Calculated properties

formula  space group  system  theory  remark  result  expt.
As1 Ga2 In2 P3  Amm2  -  B1WC  -  computed width of the largest electronic gap close to E_F 1.326 eV; computed energy gap between occupied and unoccupied states 1.326 eV  -
Ag2CdGeS4  Pna21  Pb substituting for Ge, 1 in 4  DD-RSH-CAM  -  computed width of the largest electronic gap close to E_F 1.852 eV; computed energy gap between occupied and unoccupied states 1.852 eV  undoped Ag2CdGeS4 (orthorhombic, Pna2_1, Pna21): band gap = 2.32 eV
wurtzite ZnO  -  -  DFT (r2SCAN)  -  computed width of the largest electronic gap close to E_F 1.238 eV; computed energy gap between occupied and unoccupied states 1.238 eV  band gap = 3.4 eV (0 K)
tantalum oxide (Ta2O5)  Pmmn  Pt dopant on a Ta site, x_Pt = 12.5%  DD-r2SCANH  doubtful: a hybrid seldom loses a moment, so this one has probably kept a false state from its start  computed width of the largest electronic gap close to E_F 2.248 eV; computed energy gap between occupied and unoccupied states 0.000 eV; net magnetic moment of the simulation cell (spin only) 0.111 μB; maximum spin magnetic moment on a single atom 0.037 μB  Ta2O5 (phase not stated): band gap = 4.0 eV (n-type)